Within ωB97X-D3(BJ), the reactant complex of the gas-phase ligand exchange Mo(CH2CHCH2)Cp(CO)2 + AlCl3 → Mo(CH2CHCH2)Cl(CO)2 + AlCpCl2 (singlet spin state) is found to have a Mo-C distance (bond that the reaction breaks) of 2.30 Å, a Mo-C Mayer bond order (bond that the reaction breaks) of 2.02, a Al-Cl distance (bond that the reaction breaks) of 2.12 Å, a Al-Cl Mayer bond order (bond that the reaction breaks) of 1.09, a Mo-Cl distance (bond that the reaction forms) of 4.44 Å and a Mo-Cl Mayer bond order (bond that the reaction forms) of 0.02. Within ωB97X-D3(BJ), the gas-phase reaction MoH2Cp2 + Si(OH)4 → MoH2(OSi(OH)3)Cp + CpH (second reactant: a molecular model of a silanol, in a model with no Si-H; surface modeled: silica) is found to have a Mo-C distance (reacting bond in the first reactant) of 2.22 Å, a Mo-C Mayer bond order (reacting bond in the first reactant) of 2.41, a Hirshfeld charge on the Mo in the first reactant of 0.35 e, a H-O distance (reacting bond in the second reactant) of 0.96 Å and a H-O Mayer bond order (reacting bond in the second reactant) of 0.94. Within ωB97X-D3(BJ), the gas-phase ligand exchange MoH2Cp2 + Zn(C2H5)2 → MoH(C2H5)Cp2 + ZnH(C2H5) is found to have a Mo-C distance (new bond in the first product) of 2.24 Å, a Mo-C Mayer bond order (new bond in the first product) of 0.94, a Hirshfeld charge on the Mo in the first product of 0.42 e, a Zn-H distance (new bond in the second product) of 1.54 Å, a Zn-H Mayer bond order (new bond in the second product) of 0.94 and a Hirshfeld charge on the Zn in the second product of 0.41 e. the gas-phase ligand exchange Mo(CH2CHCH2)Cp(CO)2 + AlCl3 → Mo(CH2CHCH2)Cl(CO)2 + AlCpCl2 was studied in ωB97X-D3(BJ), where its Mo-C distance (reacting bond in the first reactant) equals 2.29 Å, its Mo-C Mayer bond order (reacting bond in the first reactant) equals 1.94, its Hirshfeld charge on the Mo in the first reactant equals 0.38 e, its Al-Cl distance (reacting bond in the second reactant) equals 2.07 Å, its Al-Cl Mayer bond order (reacting bond in the second reactant) equals 1.27 and its Hirshfeld charge on the Al in the second reactant equals 0.54 e. Within ωB97X-D3(BJ), gaseous Mo(C6H6)2 (name: bis(benzene)molybdenum) is found to have a Mo-C distance (center to ligand) of 2.262 Å and a C6H6-Mo-C6H6 angle of 180 degrees. gaseous Mo(CO)(PMe3) (name: carbonyl(trimethylphosphine)molybdenum) was studied in ωB97X-D3(BJ), where its Mo-C distance (center to ligand) equals 1.846 Å, its Mo-P distance equals 2.345 Å and its C-Mo-P angle equals 80 degrees.